r²SCAN+rVV10 run on isolated slab with 5 metal-atom layers built from bulk non-polar Pbcn Hf0.5Zr0.5O2 in the (111) orientation, indexed with a = 4.9 Å, b = 5.7 Å, c = 5.2 Å, alternating Hf/Zr planes, -1.5% in-plane biaxial strain, unpassivated (remark: not checked against measurements; it may have no barrier to the lower form; only metastable) finished: surface energy σ (mean of both faces, relative to the equally strained crystal) = 1.6 J/m², total energy referenced to the zero-strain bulk monoclinic phase (space group P21/c) = 626.1 meV per cation, relative energy (vs. this slab's lowest-energy structure found) = 97 meV per cation, vacuum level of the positively polarized surface relative to the negatively polarized surface = 0.11 eV